| compound | symmetry | theory | result |
|---|---|---|---|
| Sc4RuIr3 | I4/mmm | DFT (r2SCAN) | elastic constant (C11) 288 GPa; elastic constant (C12) 123 GPa; elastic constant (C13) 113 GPa; elastic constant (C33) 298 GPa; elastic constant (C44) 82.6 GPa; elastic constant (C66) 90.4 GPa |
| monoclinic GeMnSe3 | P2_1/m, monoclinic | r2SCAN+rVV10 | elastic constant (C46) -2.1 GPa |
| orthorhombic AlMnSr2Te5 | Cmc2_1, orthorhombic | r2SCAN+rVV10 | elastic constant (C11) 68.5 GPa; elastic constant (C12) 19.8 GPa; elastic constant (C13) 19.0 GPa; elastic constant (C22) 25.7 GPa; elastic constant (C23) 18.3 GPa; elastic constant (C33) 41.9 GPa |
| rhombohedral CaCu2Mg | R-3m, rhombohedral | DFT (r2SCAN) | elastic constant (C11) 91.2 GPa; elastic constant (C12) 55.6 GPa; elastic constant (C13) 21.6 GPa; elastic constant (C33) 51.8 GPa; elastic constant (C44) 17.5 GPa; elastic constant (C14) 0.4 GPa |
| monoclinic Al4O8Ti | C2/m, monoclinic | DFT (r2SCAN) | elastic constant (C44) 86.7 GPa; elastic constant (C55) 93.8 GPa; elastic constant (C66) 130 GPa; elastic constant (C15) -28.8 GPa; elastic constant (C25) -20.2 GPa; elastic constant (C35) -22.0 GPa |
| orthorhombic palladium disulfide | Pbca, orthorhombic | r2SCAN+rVV10 | elastic constant (C11) 195 GPa; elastic constant (C12) 29.8 GPa; elastic constant (C13) 30.4 GPa; elastic constant (C22) 238 GPa; elastic constant (C23) 23.7 GPa; elastic constant (C33) 36.5 GPa |
| Ba2Ni2Sb2N | C2/m | DFT (r2SCAN) | elastic constant (C11) 61.7 GPa; elastic constant (C12) 39.7 GPa; elastic constant (C13) 30.5 GPa; elastic constant (C22) 106 GPa; elastic constant (C23) 39.5 GPa; elastic constant (C33) 101 GPa |
| tetragonal Al4Pt3RuY2 | P-4m2, tetragonal | DFT (r2SCAN) | elastic constant (C11) 191 GPa; elastic constant (C12) 114 GPa; elastic constant (C13) 111 GPa; elastic constant (C33) 188 GPa; elastic constant (C44) 36.2 GPa; elastic constant (C66) 55.6 GPa |